Computed values

* gaseous ReO2H, name: hydridodioxorhenium: ωB97X-D3(BJ) (remark: a ground state's spin is unsure) ZPE 0.332 eV
* gaseous GeCl2(NEtMe)⁻, singlet, anion of: dichloro(ethylmethylamido)germanium: ωB97X-D3(BJ) ZPE 3.062 eV
* gaseous SnH3Et, name: ethyltrihydridotin: ωB97X-D3(BJ) ZPE 2.337 eV
* gaseous In(CH2SiMe3)Cl2⁺, doublet, cation of: dichloro(trimethylsilylmethyl)indium: ωB97X-D3(BJ) ZPE 3.782 eV
* gaseous Hf(NMe2)(OMe), name: (dimethylamido)(methoxo)hafnium: ωB97X-D3(BJ) ZPE 3.358 eV
* gaseous RhBr⁺, quartet, cation of: rhodium monobromide: ωB97X-D3(BJ) ZPE 0.017 eV, ω_harm 281 1/cm
* gaseous PbCl⁺, singlet, cation of: lead monochloride: ωB97X-D3(BJ) ZPE 0.025 eV, ω_harm 403 1/cm
* gaseous LaI2, name: lanthanum diiodide: ωB97X-D3(BJ) ZPE 0.028 eV
* gaseous Ge(OH)(dmamp)⁻, doublet, rearranged, anion of: (1-dimethylamino-2-methyl-2-propoxo)(hydroxo)germanium: ωB97X-D3(BJ) (remark: the ion is at best metastable) ZPE 5.778 eV
* gaseous GaH3(NHMe2)⁺, doublet, in loosely held pieces, cation of: (dimethylamine)trihydridogallium: ωB97X-D3(BJ) ZPE 3.265 eV
* gaseous AsH(SiH3)⁻, singlet, anion of: hydrido(silyl)arsenic: ωB97X-D3(BJ) ZPE 0.848 eV, lowest harmonic wavenumber ν̃_min 199 1/cm, highest harmonic vibrational frequency 2144 1/cm
* gaseous n-C4H10, name: butane: ωB97X-D3(BJ) ZPE 3.615 eV